Relaxed structures from a DFT study of SiH3SiH2SiH2 adsorbed on Si-terminated C54-TiSi2(111) precovered with 5.9 I per nm²

They can include metastable forms and reference structures, such as a clean host or a free molecule. Learned potentials proposed many of the starting structures, and made any amorphous part.

A slab (H7I8Si51Ti24), relaxed in rev-vdW-DF2 with the first 30 atoms held:
90
Lattice="11.8869 0 0 -3.2621 11.4608 0 0 0 27.5" pbc="T T F"
Si 0.07 2.651 6
Si 6.014 2.651 6
Si 2.945 6.471 6
Si 8.889 6.471 6
Si -0.123 10.292 6
Si 5.82 10.292 6
Si 3.042 1.896 6.934
Si 8.986 1.896 6.934
Si -0.026 5.716 6.934
Si 5.917 5.716 6.934
Si 2.849 9.536 6.934
Si 8.792 9.536 6.934
Ti 5.072 0.384 7.256
Ti 11.016 0.384 7.256
Ti 2.004 4.204 7.256
Ti 7.947 4.204 7.256
Ti -1.065 8.024 7.256
Ti 4.879 8.024 7.256
Ti -0.968 3.448 8.19
Ti 4.975 3.448 8.19
Ti 1.907 7.269 8.19
Ti 7.85 7.269 8.19
Ti -1.162 11.089 8.19
Ti 4.782 11.089 8.19
Si 1.062 1.936 8.512
Si 7.005 1.936 8.512
Si 3.937 5.757 8.512
Si 9.88 5.757 8.512
Si 0.868 9.577 8.512
Si 6.812 9.577 8.512
Si 3.949 1.192 9.425
Si 9.913 1.208 9.429
Si 0.901 5.045 9.426
Si 6.86 5.035 9.444
Si 3.76 8.834 9.449
Si -2.15 8.883 9.431
Si 2.927 3.466 9.708
Si 8.853 3.463 9.698
Si -0.156 7.298 9.732
Si 5.762 7.273 9.725
Si 2.692 11.092 9.72
Si 8.664 11.131 9.735
Si 5.871 2.689 10.475
Si 8.814 6.583 10.523
Si 5.703 10.357 10.501
Si -0.005 2.682 10.614
Si -0.203 10.298 10.619
Si 2.881 6.458 10.67
Ti 2.006 1.138 11.135
Ti 7.906 1.165 11.066
Ti -1.104 4.971 11.084
Ti 7.736 8.844 11.062
Ti 4.936 4.947 11.171
Ti 1.852 8.764 11.17
Ti 1.864 4.206 11.888
Ti 4.979 0.328 12.001
Ti 10.913 0.488 11.999
Ti 7.882 4.235 11.954
Ti 4.782 7.994 12.007
Ti -1.179 8.139 11.991
Si 9.822 2.717 12.078
Si 0.746 6.51 12.12
Si -2.316 10.383 12.146
Si 3.857 2.662 12.186
Si 6.875 6.564 12.187
Si 3.765 10.337 12.279
Si 6.185 2.495 12.807
Si 6.097 10.04 12.838
Si 9.214 6.195 12.863
H 5.119 5.167 13.057
Si 0.101 2.83 13.174
Si -0.225 10.603 13.197
Si 2.63 7.049 13.438
H 1.513 3.645 13.565
Si 3.674 4.857 13.602
I 5.909 7.494 14.732
I 2.856 11.213 14.703
I 7.587 3.624 14.794
I -1.785 7.57 14.822
I 7.019 11.434 14.813
H 4.483 2.637 15.644
I -0.46 3.412 15.622
I -0.891 11.223 15.604
Si 3.917 4.017 15.807
I 1.952 7.475 15.831
H 2.486 3.855 16.216
H 6.487 5.331 17.312
Si 5.032 5.122 17.561
H 4.388 6.425 17.889
H 4.882 4.202 18.732

A slab (H7I8Si51Ti24), relaxed in rev-vdW-DF2 with the first 30 atoms held:
90
Lattice="11.8869 0 0 -3.2621 11.4608 0 0 0 27.5" pbc="T T F"
Si 0.07 2.651 6
Si 6.014 2.651 6
Si 2.945 6.471 6
Si 8.889 6.471 6
Si -0.123 10.292 6
Si 5.82 10.292 6
Si 3.042 1.896 6.934
Si 8.986 1.896 6.934
Si -0.026 5.716 6.934
Si 5.917 5.716 6.934
Si 2.849 9.536 6.934
Si 8.792 9.536 6.934
Ti 5.072 0.384 7.256
Ti 11.016 0.384 7.256
Ti 2.004 4.204 7.256
Ti 7.947 4.204 7.256
Ti -1.065 8.024 7.256
Ti 4.879 8.024 7.256
Ti -0.968 3.448 8.19
Ti 4.975 3.448 8.19
Ti 1.907 7.269 8.19
Ti 7.85 7.269 8.19
Ti -1.162 11.089 8.19
Ti 4.782 11.089 8.19
Si 1.062 1.936 8.512
Si 7.005 1.936 8.512
Si 3.937 5.757 8.512
Si 9.88 5.757 8.512
Si 0.868 9.577 8.512
Si 6.812 9.577 8.512
Si 3.974 1.205 9.419
Si 9.899 1.207 9.42
Si 0.908 5.026 9.425
Si -2.15 8.862 9.436
Si 6.858 5.04 9.46
Si 3.77 8.863 9.451
Si 2.926 3.475 9.68
Si 8.871 3.455 9.72
Si -0.126 7.272 9.737
Si 5.754 7.293 9.72
Si 2.729 11.112 9.731
Si 8.626 11.123 9.71
Si 5.892 2.726 10.487
Si 8.828 6.56 10.513
Si -0.21 10.354 10.521
Si -0.053 2.64 10.616
Si 2.878 6.481 10.699
Si 5.73 10.316 10.654
Ti 2.015 1.171 11.076
Ti 7.911 1.172 11.101
Ti -1.081 4.96 11.095
Ti 7.795 8.828 11.074
Ti 4.902 4.979 11.228
Ti 1.806 8.798 11.168
Ti 1.837 4.129 11.857
Ti 7.897 4.235 11.945
Ti 4.963 0.43 11.969
Ti 10.906 0.377 11.985
Ti -1.174 8.042 11.963
Ti 4.809 8.085 11.983
Si 3.871 2.7 12.121
Si 9.835 2.661 12.167
Si 0.852 6.495 12.168
Si 6.857 6.551 12.152
Si -2.218 10.355 12.229
Si 3.669 10.356 12.163
Si 6.182 2.531 12.832
Si 9.199 6.192 12.86
Si 0.155 10.041 12.867
H 5.003 5.215 13.071
Si 0.029 3.015 13.228
Si 5.665 10.8 13.263
Si 2.629 7.581 13.427
Si 3.458 5.339 13.526
H 2.122 4.269 13.636
I 6.155 7.701 14.536
I -3.069 11.27 14.613
I 4.23 0.113 14.806
I 7.48 3.658 14.797
I -1.582 7.433 14.839
H 4.182 3.218 15.646
I -0.496 3.508 15.675
I 5.062 11.279 15.7
Si 3.769 4.659 15.795
I 2.158 8.092 15.836
H 2.369 4.635 16.322
H 6.563 5.56 17.2
Si 5.098 5.645 17.468
H 4.727 7.066 17.719
H 4.806 4.85 18.704

A slab (H7I8Si51Ti24), relaxed in rev-vdW-DF2 with the first 30 atoms held:
90
Lattice="11.8869 0 0 -3.2621 11.4608 0 0 0 27.5" pbc="T T F"
Si 0.07 2.651 6
Si 6.014 2.651 6
Si 2.945 6.471 6
Si 8.889 6.471 6
Si -0.123 10.292 6
Si 5.82 10.292 6
Si 3.042 1.896 6.934
Si 8.986 1.896 6.934
Si -0.026 5.716 6.934
Si 5.917 5.716 6.934
Si 2.849 9.536 6.934
Si 8.792 9.536 6.934
Ti 5.072 0.384 7.256
Ti 11.016 0.384 7.256
Ti 2.004 4.204 7.256
Ti 7.947 4.204 7.256
Ti -1.065 8.024 7.256
Ti 4.879 8.024 7.256
Ti -0.968 3.448 8.19
Ti 4.975 3.448 8.19
Ti 1.907 7.269 8.19
Ti 7.85 7.269 8.19
Ti -1.162 11.089 8.19
Ti 4.782 11.089 8.19
Si 1.062 1.936 8.512
Si 7.005 1.936 8.512
Si 3.937 5.757 8.512
Si 9.88 5.757 8.512
Si 0.868 9.577 8.512
Si 6.812 9.577 8.512
Si 3.987 1.229 9.437
Si 9.923 1.21 9.448
Si 0.918 5.048 9.437
Si 6.82 5.027 9.442
Si -2.156 8.853 9.432
Si 3.772 8.872 9.43
Si 2.922 3.469 9.721
Si 8.831 3.452 9.7
Si -0.15 7.281 9.715
Si 5.756 7.3 9.719
Si 2.718 11.116 9.735
Si 8.643 11.104 9.712
Si 0.03 2.747 10.54
Si 8.794 6.516 10.479
Si -0.207 10.368 10.506
Si 5.921 2.679 10.597
Si 2.852 6.501 10.57
Si 5.74 10.296 10.643
Ti 7.948 1.131 11.095
Ti 2.001 1.166 11.097
Ti -1.084 4.981 11.071
Ti 1.788 8.78 11.105
Ti 7.8 8.773 11.081
Ti 4.867 4.97 11.154
Ti 1.905 4.277 11.933
Ti 10.884 0.277 11.996
Ti 4.974 0.489 11.982
Ti 7.876 4.145 11.975
Ti -1.147 8.039 11.974
Ti 4.819 8.069 11.988
Si 0.806 6.519 12.143
Si 3.637 10.322 12.142
Si 9.862 2.626 12.217
Si 3.825 2.724 12.162
Si 6.788 6.486 12.221
Si -2.204 10.33 12.23
Si 9.118 6.259 12.815
Si 0.145 10.063 12.85
Si 0.322 2.297 12.902
Si 2.996 6.63 13.107
Si 5.942 2.932 13.166
Si 5.629 10.719 13.262
H 2.249 4.302 13.894
Si 0.941 3.801 14.593
I 6.129 7.63 14.564
I 8.957 3.492 14.677
I -3.164 11.182 14.721
H -0.023 4.924 14.755
I 1.187 11.29 14.832
I -1.554 7.481 14.854
I 5.227 3.536 15.569
I 2.445 6.975 15.619
I 4.957 11.136 15.696
H 2.261 1.61 16.529
Si 1.518 2.892 16.687
H 10.509 1.609 17.267
H 2.368 3.893 17.401
Si -0.492 2.639 17.882
H 10.684 3.953 17.904
H -0.169 2.241 19.285

A slab (H7I8Si51Ti24), relaxed in rev-vdW-DF2 with the first 30 atoms held:
90
Lattice="11.8869 0 0 -3.2621 11.4608 0 0 0 27.5" pbc="T T F"
Si 0.07 2.651 6
Si 6.014 2.651 6
Si 2.945 6.471 6
Si 8.889 6.471 6
Si -0.123 10.292 6
Si 5.82 10.292 6
Si 3.042 1.896 6.934
Si 8.986 1.896 6.934
Si -0.026 5.716 6.934
Si 5.917 5.716 6.934
Si 2.849 9.536 6.934
Si 8.792 9.536 6.934
Ti 5.072 0.384 7.256
Ti 11.016 0.384 7.256
Ti 2.004 4.204 7.256
Ti 7.947 4.204 7.256
Ti -1.065 8.024 7.256
Ti 4.879 8.024 7.256
Ti -0.968 3.448 8.19
Ti 4.975 3.448 8.19
Ti 1.907 7.269 8.19
Ti 7.85 7.269 8.19
Ti -1.162 11.089 8.19
Ti 4.782 11.089 8.19
Si 1.062 1.936 8.512
Si 7.005 1.936 8.512
Si 3.937 5.757 8.512
Si 9.88 5.757 8.512
Si 0.868 9.577 8.512
Si 6.812 9.577 8.512
Si 3.972 1.216 9.444
Si 9.918 1.212 9.437
Si 0.904 5.036 9.427
Si 6.852 5.037 9.435
Si -2.159 8.849 9.442
Si 3.777 8.856 9.428
Si 2.881 3.474 9.707
Si 8.865 3.452 9.716
Si -0.145 7.269 9.707
Si 5.753 7.296 9.709
Si 2.727 11.094 9.713
Si 8.653 11.108 9.736
Si 5.929 2.717 10.499
Si 8.789 6.538 10.491
Si -0.221 10.367 10.514
Si -0.018 2.663 10.626
Si 2.866 6.479 10.637
Si 5.744 10.301 10.615
Ti 7.922 1.132 11.096
Ti 2.019 1.17 11.102
Ti -1.091 4.963 11.089
Ti 4.907 4.98 11.091
Ti 1.783 8.775 11.086
Ti 7.794 8.811 11.137
Ti -1.143 8.031 11.946
Ti 4.994 0.406 11.954
Ti 10.905 0.401 11.976
Ti 1.918 4.213 11.968
Ti 7.853 4.232 11.95
Ti 4.771 8.016 11.973
Si 9.8 2.669 12.144
Si 0.805 6.477 12.143
Si 3.668 10.29 12.135
Si 3.913 2.694 12.202
Si 6.777 6.519 12.208
Si -2.233 10.32 12.303
Si 6.277 2.419 12.839
Si 9.135 6.251 12.83
Si 0.158 10.038 12.846
Si -0.052 3.137 13.198
Si 2.833 6.896 13.238
Si 5.734 10.634 13.187
H 11.136 0.647 13.941
Si 0.643 0.037 14.312
H 1.599 1.183 14.442
I 3.228 3.812 14.564
I 6.063 7.555 14.585
I 7.409 3.643 14.825
I -1.53 7.367 14.827
I 1.324 11.285 14.811
I 5.179 11.198 15.633
I -0.562 3.423 15.699
I 2.29 7.399 15.694
H 8.08 9.355 16.41
Si -2.997 10.604 16.473
H 11.379 0.206 17.188
H -0.124 9.256 17.184
Si -1.042 10.293 17.741
H 2.956 0.126 17.862
H -1.479 9.862 19.105

A slab (H7I8Si51Ti24), relaxed in rev-vdW-DF2 with the first 30 atoms held:
90
Lattice="11.8869 0 0 -3.2621 11.4608 0 0 0 27.5" pbc="T T F"
Si 0.07 2.651 6
Si 6.014 2.651 6
Si 2.945 6.471 6
Si 8.889 6.471 6
Si -0.123 10.292 6
Si 5.82 10.292 6
Si 3.042 1.896 6.934
Si 8.986 1.896 6.934
Si -0.026 5.716 6.934
Si 5.917 5.716 6.934
Si 2.849 9.536 6.934
Si 8.792 9.536 6.934
Ti 5.072 0.384 7.256
Ti 11.016 0.384 7.256
Ti 2.004 4.204 7.256
Ti 7.947 4.204 7.256
Ti -1.065 8.024 7.256
Ti 4.879 8.024 7.256
Ti -0.968 3.448 8.19
Ti 4.975 3.448 8.19
Ti 1.907 7.269 8.19
Ti 7.85 7.269 8.19
Ti -1.162 11.089 8.19
Ti 4.782 11.089 8.19
Si 1.062 1.936 8.512
Si 7.005 1.936 8.512
Si 3.937 5.757 8.512
Si 9.88 5.757 8.512
Si 0.868 9.577 8.512
Si 6.812 9.577 8.512
Si 3.974 1.205 9.42
Si 9.898 1.206 9.42
Si 0.907 5.026 9.425
Si -2.15 8.862 9.435
Si 6.857 5.039 9.459
Si 3.77 8.863 9.451
Si 2.928 3.474 9.681
Si 8.87 3.455 9.72
Si -0.127 7.273 9.736
Si 5.755 7.293 9.721
Si 2.729 11.112 9.732
Si 8.626 11.124 9.71
Si 5.892 2.725 10.488
Si 8.828 6.56 10.513
Si -0.21 10.355 10.52
Si -0.053 2.639 10.615
Si 2.878 6.482 10.698
Si 5.731 10.316 10.655
Ti 2.016 1.172 11.078
Ti 7.91 1.172 11.101
Ti -1.081 4.96 11.095
Ti 7.795 8.828 11.073
Ti 4.901 4.98 11.226
Ti 1.805 8.798 11.166
Ti 1.836 4.13 11.856
Ti 7.897 4.234 11.945
Ti 4.963 0.43 11.97
Ti 10.907 0.376 11.985
Ti -1.174 8.042 11.963
Ti 4.81 8.085 11.984
Si 3.871 2.701 12.125
Si 9.834 2.66 12.166
Si 0.851 6.496 12.166
Si 6.857 6.55 12.152
Si -2.219 10.354 12.23
Si 3.668 10.355 12.164
Si 6.182 2.532 12.833
Si 9.198 6.193 12.86
Si 0.154 10.041 12.865
H 5.003 5.224 13.067
Si 0.03 3.011 13.226
Si 5.664 10.803 13.264
Si 2.631 7.573 13.426
Si 3.457 5.327 13.527
H 2.098 4.279 13.635
I 6.149 7.697 14.539
I -3.071 11.263 14.614
I 4.231 0.108 14.808
I 7.484 3.656 14.798
I -1.58 7.431 14.839
H 4.191 3.2 15.635
I -0.495 3.5 15.675
I 5.064 11.273 15.703
Si 3.77 4.638 15.791
I 2.159 8.081 15.836
H 2.37 4.604 16.316
H 6.559 5.596 17.169
Si 5.098 5.62 17.467
H 4.681 7.019 17.767
H 4.857 4.779 18.683

A slab (I8Si48Ti24), relaxed in rev-vdW-DF2 with the first 30 atoms held:
80
Lattice="11.8869 0 0 -3.2621 11.4608 0 0 0 27.5" pbc="T T F"
Si 0.07 2.651 6
Si 6.014 2.651 6
Si 2.945 6.471 6
Si 8.889 6.471 6
Si -0.123 10.292 6
Si 5.82 10.292 6
Si 3.042 1.896 6.934
Si 8.986 1.896 6.934
Si -0.026 5.716 6.934
Si 5.917 5.716 6.934
Si 2.849 9.536 6.934
Si 8.792 9.536 6.934
Ti 5.072 0.384 7.256
Ti 11.016 0.384 7.256
Ti 2.004 4.204 7.256
Ti 7.947 4.204 7.256
Ti -1.065 8.024 7.256
Ti 4.879 8.024 7.256
Ti -0.968 3.448 8.19
Ti 4.975 3.448 8.19
Ti 1.907 7.269 8.19
Ti 7.85 7.269 8.19
Ti -1.162 11.089 8.19
Ti 4.782 11.089 8.19
Si 1.062 1.936 8.512
Si 7.005 1.936 8.512
Si 3.937 5.757 8.512
Si 9.88 5.757 8.512
Si 0.868 9.577 8.512
Si 6.812 9.577 8.512
Si 3.966 1.21 9.433
Si 9.889 1.197 9.423
Si -2.155 8.854 9.435
Si 3.776 8.87 9.433
Si 0.918 5.027 9.45
Si 6.842 5.029 9.463
Si 2.916 3.466 9.742
Si 8.863 3.451 9.729
Si -0.147 7.27 9.716
Si 5.759 7.299 9.71
Si 2.725 11.112 9.732
Si 8.63 11.104 9.721
Si -0.058 2.689 10.511
Si 5.871 2.717 10.518
Si 8.815 6.533 10.501
Si -0.223 10.358 10.51
Si 2.847 6.507 10.579
Si 5.741 10.308 10.658
Ti 1.997 1.177 11.117
Ti 7.913 1.16 11.114
Ti -1.085 4.963 11.088
Ti 4.85 4.995 11.14
Ti 1.789 8.786 11.111
Ti 7.8 8.79 11.087
Ti 10.891 0.331 12.001
Ti 4.954 0.439 11.977
Ti 7.896 4.224 11.981
Ti 1.919 4.256 11.989
Ti -1.141 8.033 11.969
Ti 4.802 8.065 11.969
Si 0.823 6.508 12.147
Si 3.65 10.317 12.149
Si 9.858 2.683 12.204
Si 3.905 2.758 12.222
Si 6.79 6.51 12.161
Si -2.229 10.326 12.265
Si 9.153 6.26 12.848
Si 0.271 2.438 12.865
Si 6.231 2.487 12.871
Si 0.121 10.06 12.86
Si 3.013 6.617 13.128
Si 5.633 10.774 13.27
I 6.235 7.744 14.502
I -3.121 11.12 14.707
I 1.318 3.685 14.871
I 7.328 3.724 14.886
I -1.434 7.291 14.866
I 1.187 11.28 14.868
I 2.602 7.098 15.637
I 5.03 11.266 15.707
